DFT results

We ran r²SCAN on an added helium atom in amorphous Ti37Al27C36 (in one cell, at the most stable site, with nearby atoms Al 1.98, C 2.38, Ti 3.09 Å away) (remark: a learned potential made the glass) and found that its ν_min of the three He modes (host fixed) is 282 cm^-1, its middle of the three He normal-mode frequencies in a rigid host is 438 cm^-1 and its vibration frequency of the stiffest of the three helium modes in a static host is 494 cm^-1.

We ran rev-vdW-DF2 on an ordered monolayer of the carboxylic acid C11H5F17O2 (R-COOH → RCOO* + H*, R = 1H,1H,2H,2H-perfluorodecyl, H* on a surface anion) on bare α-Al2O3(1-102) (remark: not checked against measurements; a small difference, which magnifies errors) and found that its energy change per molecule added on taking the packing density from 2.05 to 2.74 per nm² (negative if energy is released) is -3.5 eV and its energy change per molecule added on taking the packing density from 2.74 to 3.08 per nm² (negative if energy is released) is -3.7 eV.

When SiH2(NEt2)2 adsorbed on hydroxylated β-Ga2O3(010), with 5.8 terminal OH and 5.8 bridging OH per nm² (coverage 0.49 per nm², intact) is calculated with r²SCAN+rVV10 (remark: at best metastable, as a reacted form is lower in r2SCAN+rVV10), the shortest H-Ga bond length between adsorbate and surface is 2.22 angstrom, the minimum H-bond length, surface O-H···N (H···acceptor distance) is 2.05 angstrom, the largest adsorption-induced change in Si-H bond length is 0.027 angstrom, the largest adsorption-induced change in C-N bond length is 0.017 angstrom and the largest adsorption-induced change in Si-N bond length is -0.014 angstrom.

We ran HISS on an S vacancy with added 2 F near the interface of amorphous Al2O3 on monolayer MoS2 (1.5 Å into the monolayer MoS2 from interface 1) (remark: one site in one model; includes a wider rearrangement of the stack; its depth differs with its charge; the same calculation in HSE06 missed its lab check) and found that its ε(0/-1) − E_VBM (monolayer MoS2) is 1.20 eV.

When SnCl4 adsorbed on the clean m-ZrO2(-111) surface (molecularly adsorbed at 0.75 per nm²) is calculated with r²SCAN+rVV10, the q_ads (Bader, net) is -0.16 e and the shift in the local vacuum level above the surface upon adsorption is 0.41 eV.

When the aqueous cleavage of the Si-O bond of Si(OH)-O at a corner of the cube Si8O12, whose other corners bear H (a cluster model of SiO2) by water (helped by H3PO4) (associative pathway, 3 additional explicit waters, etchant concentration 1 mol/L) is calculated with ωB97M-V/C-PCM//B3LYP-D4 (remark: this method missed its lab check), the Gibbs free energy barrier at 25 °C (largest rise from the reactants or any preceding minimum) is 95.5 kJ/mol and the lg(k/s⁻¹) per bond from Eyring theory at 25 °C and c(etchant) = 1 mol/L is -3.9.

When RuSi (space group Pm-3m, no. 221) (tensile loading in the [211] direction, uniaxial stress state) is calculated with r²SCAN, the dilatation at 1% applied strain in tension is 0.3 %, the dilatation at 2.5% applied strain in tension is 0.9 % and the dilatation at 5% applied strain in tension is 1.9 %.

We ran collision-limit rate theory on ωB97M-V//ωB97X-D3(BJ) on the gas-phase abstraction AlH(CH3)2 + Br → Al(CH3)2 + HBr (remark: no saddle was found, and the real rate may be far lower; the pair may be trapped as a complex) and found that its log10 per-collision reaction probability (upper bound, 100 °C, high-pressure limit) is -0.2, its log10 per-collision reaction probability (upper bound, 200 °C, high-pressure limit) is -0.2, its log10 per-collision reaction probability (upper bound, 300 °C, high-pressure limit) is -0.1 and its log10 per-collision reaction probability (upper bound, 400 °C, high-pressure limit) is -0.1.

When a C atom (bonded to 3 H and C; one of 3 alike) of intact adsorbed AlEt3 on clean (100) facet of the cubic polymorph of TaN (distorted structure) (at a coverage of 0.65/nm²) is calculated with r²SCAN ΔSCF on r²SCAN+rVV10 geometries (remark: its lab check passed, but had no case like this; the thin slab distorts; the surface is metastable, as it has a lower form; the slab is probably too thin, so it may be 0.4 eV off), the C 1s binding energy (referenced to the Fermi level, calibrated to one measured line) is 285.64 eV.

When the reaction Si2H6* → SiH3SiH2* + H* on Si-terminated NiSi2(111) precovered with 7.8 CO per nm² (1.15 nm² cell) is calculated with rev-vdW-DF2 (remark: this method missed its lab check on clean surfaces' barriers; the layer has a lower arrangement that the search missed; the surface itself rearranges; counts from the reactant's rearranged layer; the top may be too high, as its layer is in a higher form than the reactant's; the layer is metastable; any barrier to entering the layer is left out; only an estimate, as no saddle converged), the TS energy vs. gas-phase reactant is 0.11 eV.

When an O atom (bonded to 3 Al of the surface) of reacted W(CO)6 (split into C6O5W (on Al and N) and O (on Al)) on bare AlN(10-10) (coverage 1.08 per nm²) is calculated with r²SCAN on r²SCAN+rVV10 geometries (remark: other products may be lower), the Bader effective charge of oxygen in the ground state is -1.69 e, the final-state Bader charge of O, including the core-hole charge is -0.96 e and the adsorbate Bader electron gain in the core-hole state (overstates charge transfer) is 0.06.

We ran RPBE on r²SCAN geometries on Ni migration by the vacancy mechanism in NbN (space group P-6m2) (on Nb's site, paired with a vacancy of Nb, rich limits set by the pure elements or spontaneous vacancies, ignoring other compounds) (remark: the same calculation in r2SCAN missed its lab check; diffusion in real samples may be far faster) and found that its Ea for diffusion, equilibrium cv, Nb-rich is 5.07 eV and its Ea for diffusion, equilibrium cv, N-rich is 3.16 eV.